First-principles data

Within r2SCAN + T-matrix and Boltzmann transport, Cl on N's site in BN [F-43m] (charge +2, no free-carrier scattering) (remark: this method missed its lab check on dopants that give free carriers; the defect's scattering is probably a little low) is found to have a threshold defect concentration (10% decrease in lattice thermal conductivity κ_lat, 300 K) of 6.6e+18 per cm³ and a threshold defect concentration (50% decrease in lattice thermal conductivity κ_lat, 300 K) of 1.2e+20 per cm³.
Within rev-vdW-DF2//r2SCAN+rVV10, the reaction [C2H5O]* + HfCl4 → Cl* + [C2H5O]HfCl3 at a full inhibitor layer of ethanol (bound by EtOH + OH* → C2H5O* + H2O; 5.6 per nm²), less one molecule per cell, on Cu₂O(100) with a bridging OH density of 5.6 nm⁻², as a model of the native oxide on Cu (simulation cell cross-section 1.43 nm²) (remark: not checked against measurements; other bonds change too) is found to have an energy of the separated products relative to the separated reactants of -0.46 eV.
Within DFT-r2SCAN, an O atom (neighbours Ga at 1.82 Å (which has 3 O), Ga at 1.85 Å (5 O), Ga at 2.06 Å (5 O); 3.77 Å from the defect) at interstitial H (charge 0; as a hydroxyl; nearest metals Ga at 2.4 Å, Ga at 2.6 Å, Ga at 2.6 Å, Ga at 3.2 Å and Ga at 3.2 Å) in amorphous Ga₂O₃ (remark: not checked against measurements; a learned potential made the glass; this form is never the stable one in HSE06) is found to have a contact hyperfine parameter for O-17 of -68.2 MHz, a ¹⁷O hyperfine principal value (smallest in magnitude) of -58.1 MHz, an intermediate-magnitude principal value of the ¹⁷O hyperfine tensor of -58.4 MHz and a principal ¹⁷O hyperfine coupling constant of largest magnitude of -88.0 MHz.
Within transition-state theory on r2SCAN+rVV10, the reaction C4H10N* + H* → BuNH2 at a full inhibitor layer of butylamine (bound by BuNH2 + OH* → C4H10N* + H2O; 4.2 per nm²) on a-HfO₂ (6.7 OH/nm²) (simulation cell cross-section 1.19 nm²) (remark: this method missed its lab check on layers' densities and losses; one patch of a glass that a learned potential made) is found to have an activation energy of the forward reaction from the local Arrhenius slope at 250 °C of 0.62 eV, a log10 A_fwd (pre-exponential in s⁻¹, T = 250 °C) of 12.6, a log10 of the forward rate constant in s⁻¹ at 250 °C of 6.6, a log10 of the backward rate constant (s⁻¹) at 250 °C of 8.8, an E_A (Arrhenius) for volatile product desorption at 250 °C of 0.80 eV and a log10 of the pre-exponential factor for product desorption in s⁻¹ at 250 °C of 18.0.